## Mg2InAl3O8 in C2/m, neutral Mg vacancy defect, 28-atom host supercell, chemical potentials taken from the elemental phases
SCAN results
remark: doubtful: it includes the strain energy of another functional's geometry
energy of formation: 8.79 eV